RuLaGeO (No. 129) was studied in r2SCAN+rVV10, where its electrons per atom (filled shells, Ge 4s) equals 1.4, its band centre from the Fermi level (filled shells, Ge 4s) equals -8.81 eV, its electrons per atom (filled shells, Ge 4p) equals 2.7, its band centre from the Fermi level (filled shells, Ge 4p) equals -2.90 eV, its electrons per atom (filled shells, O 2p) equals 4.7 and its band centre from the Fermi level (filled shells, O 2p) equals -3.86 eV.
Sc3MgO (Cm) was studied in r2SCAN, where its nearest neighbours (Sc–O) equals 2.02 Å and its nearest neighbours (Mg–Mg) equals 3.18 Å.
Within r2SCAN, Ti₅CSb₃ (No. 193) is found to have a mean Bader charge (Ti) of 1.25 e, a mean Bader charge (C) of -1.91 e and a mean Bader charge (Sb) of -1.44 e.
Within r2SCAN, InMnCu₂S₄ (No. 121) is found to have an energy of formation of -0.7 eV/atom.
Within r2SCAN+rVV10, GaSr₃Na₃As₄ (No. 186) is found to have a gap slope with pressure of 3.8 meV/GPa, a calculated gap slope with log volume of -0.14 eV, a calculated least direct gap slope with log volume of -0.14 eV and a hydrostatic bulk modulus of 37.8 GPa.
Within r2SCAN+rVV10, C₁₃H₁₈N₆O (No. 2) is found to have an electron mass (at 9° from b) of 3.0 m_e, an electron mass (at 20° from a) of 8.1 m_e and an electron mass (normal to the ab plane) of 38 m_e.
Within r2SCAN+rVV10, C30H22N4O8 (P-1) is found to have an electrons per atom (filled shells, N 2p) of 3.5 and a band centre from the valence band top (filled shells, N 2p) of -5.27 eV.
Within HSE06, FeCuPb₂Sr₂O₆ (No. 30) is found to have a calculated band gap of 2.3 eV.
Within r2SCAN, Nb₂RaFr₂O₇ (No. 12) is found to have a field gradient Vzz (Fr) of 17.9 ×10²¹ V/m², a field gradient's asymmetry (Fr) of 0.03, a field gradient Vzz (Ra) of 3.96 ×10²¹ V/m², a field gradient's asymmetry (Ra) of 0.05, a field gradient Vzz (Nb) of -12.1 ×10²¹ V/m² and a field gradient's asymmetry (Nb) of 0.21.
Within r2SCAN, NiMo₉Si₆ (No. 121) is found to have a plasma frequency of 2.16 eV, a rms Fermi velocity of 2.15 ×10⁵ m/s, a resistivity times mean free path of 25.5 ×10⁻¹⁶ Ω m², a lowest plasma frequency of 1.91 eV, a highest plasma frequency of 2.59 eV and a resistivity times mean free path along best axis of 18.9 ×10⁻¹⁶ Ω m².
Within r2SCAN, InPt₂Ba (No. 166) is found to have a volume of 26 Å³/atom.
Within r2SCAN+U shifted to the HSE06 gap, TaCrLaO₆ (No. 163) is found to have a refractive index at 589 nm (across c) of 2.22 and a refractive index at 589 nm (along c) of 2.14.